Formula, System, Functional, Remark, Carbon-hydrogen distance in the activated complex (bond being broken) [Å], H-O bond length in the transition state (forming bond) [Å], Magnitude of the imaginary frequency at the transition state in the rigid-slab approximation [cm^-1], "Q_ads^TS (Bader, net) [e]", ZPE correction to the forward barrier [eV]
reaction Ru(PhEt)(chd)* + O* → Ru(cyclo[CH2CHCHCHCHCH])(PhEt)* + OH* on Ru(10-15), "PhEt: ethylbenzene, chd: 1,3-cyclohexadiene", rev-vdW-DF2, "the barrier may be far too high, as the path may not begin at the reactant's lowest pose", 1.53, 1.33, 1395, -1.29, -0.17